DFT results

Zr2FePtSb2 (zirconium iron platinum antimonide) (space group I-42d), temp. 600 K by r²SCAN => intragrain lattice thermal conductivity along a for a grain size of 100 nm 3.5 W/(m·K), grain-interior phonon thermal conductivity parallel to b at 100 nm grain size 3.5 W/(m·K), lattice thermal conductivity along the c axis within a single 100 nm grain 3.4 W/(m·K)
Y3SbO3 (space group C2/m), temp. 300 K by r²SCAN => intragrain lattice thermal conductivity along a for a grain size of 100 nm 1.6 W/(m·K), grain-interior phonon thermal conductivity parallel to b at 100 nm grain size 2.5 W/(m·K), lattice thermal conductivity along the c axis within a single 100 nm grain 1.3 W/(m·K)